{"formula": "cubic RuNbAs", "sg": "F4̄3m", "xc": "r2SCAN", "volume per atom [Å³ per atom]": 17.4}
{"formula": "tetragonal Rh₂LaB₂N", "sg": "I4/mmm", "xc": "PET-OMAD-S (machine-learned potential)", "volume per atom [Å³ per atom]": 12.4}